Computed values

Task: estimate the r²SCAN on HSE06 geometries result for Al on Zr's site next to W on Hf's site in HfZrO4 (space group Pc) (polar orthorhombic phase, Hf and Zr in alternate (001) planes, charge 0, spin 1/2, about C1 symmetry, nucleus: Hf with 7 O at 2.03 to 2.35 Å, 3.51 Å from the atom with the most spin).
Answer: ∫(ρ↑ − ρ↓) dV over the atom's Voronoi cell 0.003 electrons

Task: estimate the PBEsol on rescaled r²SCAN geometries result for a free-standing 1.1 nm thick (100) film of CuAl2 (space group I4/mcm) (11 atomic layers, both faces Al-terminated and cut 1.09 Å above the next Al layer, with 3.5 H atoms/nm² adsorbed in an ordered layer on the top face) (remark: not checked against measurements; partly reconstructed from the ideal cut).
Answer: surface binding energy per adsorbed H atom with respect to ½ H$_2$ (negative if favourable, not ZPE-corrected) -0.15 eV

Task: estimate the DFT (r2SCAN) result for an O atom (bonded to 1 In, 1 Ga and 1 Zn; 3.31 Å from the defect) at interstitial H (charge +1; as a hydroxyl; nearest metals Ga at 2.5 Å, Ga at 2.5 Å, Zn at 2.6 Å, In at 2.7 Å and In at 2.7 Å) in a-InGaZnO (In:Ga:Zn = 2:1:2) (remark: such values missed their lab check; a learned potential made the glass; includes a lasting rearrangement of the glass).
Answer: ¹⁷O quadrupolar coupling constant C_Q 5.12 MHz and asymmetry parameter of the nuclear quadrupole interaction 0.16

Task: estimate the hybrid DFT (HSE06) result for Co_B defect in a freestanding h-BN monolayer (remark: such sites, shapes and spins missed their lab check).
Answer: distance from Co to the nearest N atom, charge state q = -1 1.86 Å and Bader partial charge on the Co atom, cell charge -1 1.14 e

Q: What does hybrid DFT (HSE06) give for K in an interstitial position in rhombohedral LiNbO$_3$ (space group R3c, rhombohedral) (remark: a lower state may be missing; the guest may have taken a host atom's site; this method missed its lab check on levels)?
A: The ZPL energy for hole capture by the 0 charge state is 4.37 eV, the E$_{rel}$ (h⁺ capture at q = 0) is 0.48 eV, the average phonon energy for hole capture in charge state 0 is 50 meV, the HR factor S, lower limit (h⁺ capture, charge state 0) is 9.8, the classical energy barrier for hole capture by multiphonon emission at charge 0 is 7.78 eV and the photoluminescence peak energy for radiative recombination of a valence-band hole with the defect in charge state 0 is 3.88 eV.

Q: What does PBE0-D3(BJ)//ωB97X-D3(BJ) give for the gas-phase proton-transfer reaction RuOF4 + HBr → RuOBrF3 + HF (remark: the same calculation in ωB97M-V missed its lab check on transition metals' reaction enthalpies)?
A: The enthalpy of reaction at 298 K is -61.9 kJ mol⁻¹.

Q: What does ωB97X-D3(BJ) give for the first-order saddle point on the gas-phase ligand-exchange pathway from RhCl(CO)$_2$ + SiF$_4$ to RhF(CO)$_2$ + SiClF$_3$ (spin multiplicity 1, reaction step 1/2)?
A: The Rh–Cl distance (bond broken in the reaction) is 2.33 Å, the Rh-Cl Mayer bond order (bond broken by the reaction) is 0.54, the Si–F distance (bond broken in the reaction) is 1.73 Å, the Si-F Mayer bond order (bond broken by the reaction) is 0.76, the Rh-F bond distance (bond that forms during the reaction) is 2.09 Å and the Mayer bond index of the Rh-F bond that the reaction creates is 0.22.

Q: What does DFT (r2SCAN) give for a near-interface V_Ga for SiO$_2$ on polar-face GaN (interface 1: Ga-polar GaN(0001) against SiO$_2$, site 6.0 Å into GaN with 4 N neighbours) (remark: one site in one model; the defect moves or rebonds away from this site; the same calculation in HSE06 missed its lab check)?
A: The U_eff (q = +1) is -0.19 eV and the U_eff (q = 0) is 0.84 eV.

Q: What does DFT (r2SCAN) give for Bi substituting for Si in sinoite (Si$_2$N$_2$O) (lowest-energy configuration for each charge state) (remark: a doubtful state; not checked against measurements)?
A: The trap level E$_t$ − E$_v$ (-1/0) is 1.87 eV, the dε(0/-1)/dP, referenced to the VBM is 34 meV/GPa and the pressure coefficient of E$_C$ − ε(0/-1) is 33 meV/GPa.

Task: estimate the PBEsol on HSE06 geometries result for W substituting for Al in wurtzite AlN (space group P6$_3$mc, hexagonal) (charge 0, spin 3/2, about Cs symmetry, nucleus: Al with 4 N at 1.87 to 1.90 Å, 3.18 Å from the atom with the most spin, mean of 2 alike) (remark: the ground state is unsure).
Answer: ²⁷Al quadrupolar coupling constant -2.51 MHz and ∫(ρ↑ − ρ↓) dV over the atom's Voronoi cell 0.018 electrons

Q: What does G0W0@ωB97X-D3(BJ)//ωB97X-D3(BJ) give for gaseous GaMe(NHMe) (name: methyl(methylamido)gallium) (remark: not checked against measurements)?
A: The binding energy of the occupied level numbered 7 from the HOMO, degenerate sets counted once is 14.0 eV, the binding energy of the occupied level numbered 8 from the HOMO, degenerate sets counted once is 14.5 eV, the binding energy of the occupied level numbered 9 from the HOMO, degenerate sets counted once is 14.7 eV, the binding energy of the occupied level numbered 10 from the HOMO, degenerate sets counted once is 16.1 eV, the binding energy of the occupied level numbered 11 from the HOMO, degenerate sets counted once is 21.4 eV and the binding energy of the occupied level numbered 12 from the HOMO, degenerate sets counted once is 22.0 eV.

Q: What does PBEsol on rescaled r²SCAN geometries give for a free-standing wire, 1.71 nm across and running along [100], of Nb1 P1 (space group I4$_1$md, tetragonal) (48 atoms per unit cell, composition Nb$_{24}$P$_{24}$, T = 300 K, transport along the wire axis) (remark: not checked against measurements; another spin state competes)?
A: The ballistic Landauer conductance is 6.54 G₀, the area-normalized ballistic conductance is 0.224 ×10¹⁵ S/m², the conductance per unit cross section relative to bulk in the ballistic limit is 3.47, the conductivity ratio σ/σ$_{bulk}$ assuming equal, constant relaxation times is 1.03 and the percentage of ballistic conductance carried by majority-spin electrons is 57 %.

Q: What does optB88-vdW//rev-vdW-DF2 give for the reaction RuO(OH)* → RuO2* + H* on Al/Ru-terminated RuAl(110) (remark: this method puts whole depositions too far uphill)?
A: The ΔE$_{rxn}$ (species adsorbed separately) is -0.11 eV.

Task: estimate the rev-vdW-DF2 result for an ordered monolayer of the carboxylic acid C5H10O2 (R-COOH → RCOO* + ½ H2, R = butyl) on bare Ta(110) (3.72 molecules per nm², 2 per cell) (remark: this kind of calculation missed its lab check; such changes were mostly too negative; a carboxylate has bent over, and binds through its carbon too).
Answer: work-function modification Δϕ due to the coating -1.35 eV

Task: estimate the HSE06 on r²SCAN geometries result for an In atom (bonded to 4 O and 1 H; to 6 O without the defect; 1.77 Å from the defect) at an O vacancy holding one H (charge -1; as H on metal; the missing O was bonded to 1 In, 1 Ga and 2 Zn; nearest metals Zn at 1.3 Å, Ga at 1.9 Å, Zn at 1.9 Å, In at 2.6 Å and Ga at 3.2 Å) in InGaZnO$_4$ quenched into the amorphous state at 3 K ps⁻¹ (remark: such values missed their lab check, which had only other elements; a learned potential made the glass; it may ionize in a larger cell; metals trap two of the electrons, and in HSE06 such forms are almost never as stable as charge +1).
Answer: ¹¹⁵In quadrupolar coupling constant C_Q -412 MHz

Q: What does HISS give for S on C's site in C (space group Fd-3m) (net spin 0 μB at charge 0 and 1 μB at charge -1) (remark: this method missed its lab check)?
A: The trap level E$_t$ − E$_v$ (-1/0) is 5.83 eV and the trap depth E$_c$ − E$_t$ (-1/0) is 0.19 eV.

Task: estimate the HSE06 ΔSCF on r²SCAN+rVV10 geometries result for a Si atom (bonded to 2 H and 2 N) of intact adsorbed SiH2(NHtBu)2 on dehydrated amorphous SiO$_2$ with strained, exposed Si sites and 1.4 free OH/nm² (at a coverage of 0.69/nm²) (remark: its lab check passed, but had no case like this; one small patch, and a learned potential made the glass; the surface is metastable, as it has a lower form).
Answer: binding energy E$_b$ of the silicon 2p3/2 level with respect to the vacuum level of the surface without adsorbates (calibrated to one measured line) 107.88 eV and Si 2p3/2 relative binding energy (substrate line set to zero) -0.97 eV

Q: What does TASK on r²SCAN geometries give for GaAlAs$_2$ (P-4m2) at a substitutional Be doping level of 1.4×10²¹/cm³ (12.5% of Al positions) (long-range-ordered alloy, regularly spaced neutral dopants, constrained to the pristine r2SCAN cell, no SO coupling) (remark: the same calculation in HSE06 missed its lab check)?
A: The hole optical mass from rigid-band filling of the pure host to the same carrier concentration is 0.503 mₑ and the unscreened ħω_p (undoped host, rigid bands, same hole concentration) is 1.94 eV.

Task: estimate the DFT (r2SCAN) result for Cr in an interstitial position in cubic In$_2$O$_3$ (in the lowest-energy configuration along its migration path) (remark: depends on the cell's size; a rival form or path lies close; an unsure charge correction; not checked against measurements).
Answer: Ω$_{rel}$ for q = +3 with E$_F$ at the valence-band maximum 10.5 Å3 and relaxation volume for q = +3, E$_F$ at the CBM 26.7 Å3

Q: What does LAK on r²SCAN geometries give for an O atom (bonded to 1 In and 2 Ga; 3.13 Å from the defect) at an O vacancy (charge +2; the missing O was bonded to 2 In and 1 Ga; nearest metals Ga at 2.3 Å, In at 2.5 Å, In at 2.6 Å, Zn at 2.9 Å and In at 3.1 Å) in amorphous In-Ga-Zn oxide (In:Ga:Zn = 3:2:1) (remark: such values missed their lab check; a learned potential made the glass)?
A: The ¹⁷O quadrupolar coupling constant C_Q is 3.65 MHz.

Q: What does r²SCAN+rVV10 give for a single Al adatom at an A step (with a square microfacet) of Hf(0001) (remark: this method missed its lab check on metal adatoms; the program warned about an electronic state; the slab's magnetism may be an artefact)?
A: The ΔE$_{ads}$ at the bottom of the step, from the free atom (negative for exothermic adsorption) is -4.528 eV.

Task: estimate the ωB97M-V/C-PCM//B3LYP-D4 result for Si-Ge bond cleavage of Si(OSiH$_3$)$_2$(GeH$_3$)-GeH$_3$ by F⁻ in water (cluster model of SiGe beneath its native oxide) (3 additional explicit water molecules, 1 M etchant, associative mechanism) (remark: this method missed its lab check; the change with temperature is unreliable; ωB97M-V's barriers for Ge and SiGe are far above those from measured etch rates).
Answer: log10 of the Eyring rate constant per bond (s⁻¹) at 80 °C and 1 M etchant 6.5

Q: What does r²SCAN on HSE06 geometries give for Zn substituting for Y in C-type Y$_2$O$_3$ (q = +2, S = 3/2, 6-fold coordinated Y site with a mean O–Y distance of 2.28 Å, approximate C3 symmetry) (remark: a lower, rearranged state exists; the ground state is unsure)?
A: The total spin-up minus spin-down population of the O atoms is 3.08 electrons, the total spin-up minus spin-down population of the Y atoms is -0.07 electrons and the total spin-up minus spin-down population of the Zn atoms is 0.00 electrons.

Q: What does PBEsol on rescaled r²SCAN geometries give for Br in an interstitial position in Al (space group Fm-3m, cubic) (lowest-energy site, Br coordinated by 4 Al, Br from HBr with H$_2$ released) (remark: not checked against measurements; the small cell strains the interstitial, raising its energy)?
A: The E$_{sol}$ (no ZPE) is 4.44 eV and the heat of solution with the ZPE correction calculated in r2SCAN is 4.45 eV.